r2SCAN+rVV10 run on non-polar orthorhombic (Pbcn) HfO2 with Al on 12.5% of the cation sites and compensating vacancies on 3.12% of the O sites, with the dopants filling adjacent cation planes in turn, normal to the polar phase's c axis, stress-free, Hf28Al4O62 cell finished: crystal volume per cation-sublattice site = 35.14 Å³
r2SCAN+rVV10 run on scandium-doped wurtzite GaN (16.7% of cation sites), (0001) film at +3% biaxial strain, one quasi-random Ga40Sc8N48 cell, uniform polarization reversal through the layered hexagonal structure finished: saddle-point volume per cation site = 22.58 Å³, axial ratio c/a at the transition state = 1.410, calculated electronic band gap (at the transition state) = 2.07 eV
r2SCAN+rVV10 run on layered hexagonal (held flat) AlN with La on 8.33% of the cation sites, with the dopants filling whole columns along c, stress-free, Al44La4N48 cell finished: crystal volume per cation-sublattice site = 21.04 Å³, c/a axial ratio = 1.212
r2SCAN+rVV10 run on HfO2 in the polar orthorhombic phase (space group Pca2_1, No. 29) with uncompensated V_O on 4.69% of O sites, stress-free, Hf32O61 cell, uniform polarization reversal with the polar and spacer layers swapping roles finished: saddle-point volume per cation site = 32.95 Å³, calculated electronic band gap (at the transition state) = 1.46 eV
r2SCAN+rVV10 run on Fe-substituted polar orthorhombic Hf0.5Zr0.5O2 with Fe on 12.5% of cation sites and 3.12% of the O sites vacant to compensate it, stress-free, one quasi-random Hf14Zr14Fe4O62 cell, uniform polarization reversal with the polar and spacer layers swapping roles (remark: an electronic state is unsure) finished: saddle-point volume per cation site = 33.25 Å³, calculated electronic band gap (at the transition state) = 1.99 eV
r2SCAN+rVV10 run on polar orthorhombic ZrO2 whose cation sites are 6.25% Al and 3.12% Si, with 1.56% of the O sites vacant to compensate, stress-free, one quasi-random Zr29Al2SiO63 cell (remark: the polar phase is strongly distorted) finished: crystal volume per cation-sublattice site = 33.36 Å³, mean polar displacement of the anions from their fluorite sites = 0.181 Å
r2SCAN+rVV10 run on wurtzite GaN with Lu on 25% of the cation sites, stress-free, one quasi-random Ga36Lu12N48 cell, uniform polarization reversal through the layered hexagonal structure finished: saddle-point volume per cation site = 24.20 Å³, axial ratio c/a at the transition state = 1.354, calculated electronic band gap (at the transition state) = 1.52 eV
r2SCAN+rVV10 run on Pca2₁ ZrO2 with 6.25% Ge on the cation sites, (111) film at 0% biaxial strain, one quasi-random Zr30Ge2O64 cell, lowest unconstrained path found for polarization reversal in 32 formula units finished: saddle-point volume per cation site = 33.88 Å³, calculated electronic band gap (at the transition state) = 4.45 eV
r2SCAN+rVV10 run on wurtzite-type GaN with strontium substituted on 12.5% and zirconium on 12.5% of the cation sites, stress-free, one quasi-random Ga36Sr6Zr6N48 cell finished: crystal volume per cation-sublattice site = 25.60 Å³, c/a axial ratio = 1.594, mean wurtzite internal parameter u = 0.3825
r2SCAN+rVV10 run on magnesium-doped wurtzite ZnO (16.7% of cation sites), (0001) film at +2% biaxial strain, one quasi-random Zn40Mg8O48 cell finished: crystal volume per cation-sublattice site = 23.81 Å³, c/a axial ratio = 1.535, mean wurtzite internal parameter u = 0.3928, average biaxial film stress σf (compressive negative) = 4.0 GPa
r2SCAN+rVV10 run on Y-substituted polar orthorhombic ZrO2 with Y on 6.25% of cation sites and 1.56% of the O sites vacant to compensate it, (001) film at -1% biaxial strain, one quasi-random Zr30Y2O63 cell, uniform polarization reversal through the tetragonal structure finished: saddle-point volume per cation site = 33.79 Å³, calculated electronic band gap (at the transition state) = 4.08 eV
r2SCAN+rVV10 run on Lu-substituted Ga0.75Sc0.25N in the layered hexagonal phase, kept flat, with Lu at 16.7% cation-site occupancy, stress-free, one quasi-random Ga28Sc12Lu8N48 cell finished: crystal volume per cation-sublattice site = 24.56 Å³, c/a axial ratio = 1.309
r2SCAN+rVV10 run on Sc-doped antipolar orthorhombic Pbca Hf0.5Zr0.5O2 with 6.25% Sc on the cation sites and 1.56% charge-compensating O vacancies on the O sites, clamped to the polar phase's (001) plane at -3% biaxial strain, in its own lowest orientation, one quasi-random Hf15Zr15Sc2O63 cell finished: crystal volume per cation-sublattice site = 32.82 Å³, average biaxial film stress σf (compressive negative) = -4.3 GPa
r2SCAN+rVV10 run on Mn-substituted polar orthorhombic ZrO2 with Mn on 6.25% of cation sites and 3.12% of the O sites vacant to compensate it, stress-free, one quasi-random Zr30Mn2O62 cell finished: crystal volume per cation-sublattice site = 33.95 Å³, mean polar displacement of the anions from their fluorite sites = 0.266 Å, N↑ − N↓ spin moment per cell, starting from parallel spins = 10 Bohr magnetons
r2SCAN+rVV10 run on neodymium-doped wurtzite AlN (25% of cation sites), stress-free, one quasi-random Al36Nd12N48 cell, lowest unconstrained path found for polarization reversal in 48 formula units (remark: 4f levels left out) finished: saddle-point volume per cation site = 25.10 Å³, axial ratio c/a at the transition state = 1.581, calculated electronic band gap (at the transition state) = 2.68 eV
r2SCAN+rVV10 run on polar orthorhombic Hf0.5Zr0.5O2 (space group Pca2_1) with 6.25% of the cations replaced by In and 6.25% by Ta, stress-free, one quasi-random Hf14Zr14In2Ta2O64 cell, uniform polarization reversal with oxygen crossing the cation planes, through Pbcm finished: saddle-point volume per cation site = 32.65 Å³, calculated electronic band gap (at the transition state) = 4.25 eV
r2SCAN+rVV10 run on polar orthorhombic ZrO2 whose cation sites are 3.12% Y and 3.12% Sc, with 1.56% of the O sites vacant to compensate, stress-free, one quasi-random Zr30YScO63 cell, uniform polarization reversal with oxygen crossing the cation planes, through Pbcm finished: saddle-point volume per cation site = 33.35 Å³, calculated electronic band gap (at the transition state) = 3.68 eV
r2SCAN+rVV10 run on vacancy-compensated layered hexagonal Al0.67Sc0.33N (buckling fixed at zero, 12.5 cation% Zn, 4.17% of N sites vacant), stress-free, one quasi-random Al26Sc16Zn6N46 cell finished: crystal volume per cation-sublattice site = 22.31 Å³, c/a axial ratio = 1.239
r2SCAN+rVV10 run on antipolar orthorhombic (Pbca) ZrO2 with Ce on 6.25% of the cation sites, clamped to the polar phase's (111) plane at 0% biaxial strain, in its own lowest orientation, one quasi-random Zr30Ce2O64 cell finished: crystal volume per cation-sublattice site = 34.20 Å³, average biaxial film stress σf (compressive negative) = 0.7 GPa
r2SCAN+rVV10 run on wurtzite-type GaN with zinc substituted on 16.7% and titanium on 16.7% of the cation sites, (0001) film at -2% biaxial strain, one quasi-random Ga32Zn8Ti8N48 cell finished: crystal volume per cation-sublattice site = 22.51 Å³, c/a axial ratio = 1.671, mean wurtzite internal parameter u = 0.3721, average biaxial film stress σf (compressive negative) = -7.9 GPa
r2SCAN+rVV10 run on wurtzite-type AlN with calcium substituted on 8.33% and silicon on 8.33% of the cation sites, (0001) film at +1% biaxial strain, one quasi-random Al40Ca4Si4N48 cell finished: crystal volume per cation-sublattice site = 21.79 Å³, c/a axial ratio = 1.576, mean wurtzite internal parameter u = 0.3846, average biaxial film stress σf (compressive negative) = 4.0 GPa
r2SCAN+rVV10 run on zincblende AlN with 50% Sc cation substitution, stress-free, one quasi-random Al24Sc24N48 cell finished: crystal volume per cation-sublattice site = 24.55 Å³
r2SCAN+rVV10 run on antipolar Pbca phase of Hf0.5Zr0.5O2 with 12.5% of the cations replaced by Al, another 6.25% by Ge and 3.12% of the O atoms removed for charge compensation, stress-free, one quasi-random Hf13Zr13Al4Ge2O62 cell finished: crystal volume per cation-sublattice site = 32.28 Å³
r2SCAN+rVV10 run on layered hexagonal (held flat) Al0.67Sc0.33N with Ca on 8.33% of the cation sites and O on 8.33% of the anion sites, stress-free, one quasi-random Al28Sc16Ca4N44O4 cell finished: crystal volume per cation-sublattice site = 22.81 Å³, c/a axial ratio = 1.258